Computed values

Mg2ZnO3 (I4/mmm, tetragonal) (+0.75% biaxial strain parallel to (001)) was studied in HSE, where its theoretical E_gap equals 4.25 eV.

YScGaN3 (I4mm) (on the lattice of YScInN3) was studied in GGA-PBEsol, where its theoretical E_gap equals 0.60 eV.